DFT results

Compound & Symmetry & System & Theory & Result \\
\hline
Lu2S2Te & Immm & - & DFT-HSE06 & unit cell dimension a 4.099 Å; lattice parameter b 5.266 Å; c lattice constant 13.22 Å; volumetric mass density 6.302 g/cc; average nearest-neighbor distance 2.742 Å; min. internuclear distance 2.674 Å \\
La2Cu2Ga & Immm & (100) surface, 4.3 Å film & EV93 & average DOS within approximately ±0.2 eV of the Fermi level 1.067 states/eV per atom \\